Calculated properties

amorphous InGaZnO4 of low density (5.24 g/cm³), In atom (bonded to 5 O; 2.79 Å from the defect) at interstitial H (charge -1; as H on metal; nearest metals Zn at 1.8 Å, In at 1.9 Å, In at 2.8 Å, Ga at 2.8 Å and In at 3.1 Å) by DFT-r2SCAN (remark: such values missed their lab check, which had only other elements; a learned potential made the glass; usually not the lowest form at this charge) -> ¹¹⁵In NMR quadrupolar coupling parameter C_Q 127 MHz, EFG asymmetry parameter η 0.81